ordered Sn0.5Si0.5P (I-42d) by PBEsol => ΔHf 0.01 eV per atom
GeH3Br (Cmc21) by r²SCAN+D3(BJ) => ΔHf -0.19 eV per atom
Ta8Si (I4/mmm) by AM05 => average DOS within approximately ±0.2 eV of the Fermi level 0.874 states/eV per atom
Pb2Zn4SSe5 (P3m1) by SOGGA11 => directional harmonic mean hole mass ⟨1/mh*⟩⁻¹ 1.804 m_e
intermetallic MgTiGa2 (P4/mmm) by PBEsol => average DOS within approximately ±0.2 eV of the Fermi level 0.371 states/eV per atom, average vF 5.349 10⁵ m/s, Hill-averaged shear modulus GH 66.58 GPa, Hill Young's modulus EH 161.2 GPa, elastic stiffness c11 174.7 GPa, elastic stiffness c12 36.48 GPa
hafnium manganese phosphide (HfMn2P2) (I4/mmm) by rSCAN => cell volume per atom 12.8 Å³/atom
hafnium tantalum selenide (HfTaSe4) (P-3m1) by rev-vdW-DF2 => cell volume per atom 23.2 Å³/atom
V3Mo4 (R-3) by PBEsol => calculated band gap 0.00 eV